crystal & space group & case & theory & average volume per atom [A^3/atom] \\
\hline
InO$_{4}$W & P2$_{1}$/c & under uniaxial strain of -3.6% in the [100] direction & PBEsol & 11.9 \\